We ran r2SCAN on Zr4SiCN4 [R3m] and found that its shear modulus is 174 GPa and its E is 423 GPa. We ran r2SCAN on Ta3OsSi3 [Cmcm] and found that its shear modulus is 110 GPa and its E is 286 GPa. When RbLa3Hf4Ta2Te2O24 [P-3] is calculated with r2SCAN, the shear modulus is 41 GPa and the E is 107 GPa. When Ni8AgBe3Si4 [Pm-3m] is calculated with r2SCAN, the shear modulus is 47.7 GPa and the E is 133 GPa. We ran r²SCAN+rVV10 on SrMnO3 [Pnma] and found that its shear modulus is 50 GPa and its E is 127 GPa. We ran r2SCAN on K2Au3Si4O8 [P-1] and found that its shear modulus is 32 GPa and its E is 80 GPa. We ran r2SCAN on NdYGaAlO6 [P-1] and found that its shear modulus is 104 GPa and its E is 266 GPa. We ran r2SCAN on stannite Cu2HgGeTe4 and found that its shear modulus is 23 GPa and its E is 59 GPa. When LaNiGa2 [Cmcm] is calculated with r2SCAN, the shear modulus is 34 GPa and the E is 91 GPa. We ran r2SCAN on δ-SrSiO3 and found that its shear modulus is 36 GPa and its E is 93 GPa. When V2O5 [P4/nmm] is calculated with r2SCAN, the shear modulus is 32 GPa and the E is 81 GPa. We ran r²SCAN+U on Ba3VO5 [I4/mcm] and found that its shear modulus is 35 GPa and its E is 92 GPa. We ran r2SCAN on AgCu2NbTe4 [P-42m] and found that its shear modulus is 18 GPa and its E is 45 GPa. We ran r2SCAN on Sc2O2Se [P-3m1] and found that its shear modulus is 77 GPa and its E is 194 GPa. We ran r2SCAN on Ti5N6 [Cmme] and found that its shear modulus is 162 GPa and its E is 397 GPa. When BAsO4 [C2221] is calculated with r2SCAN, the shear modulus is 56 GPa.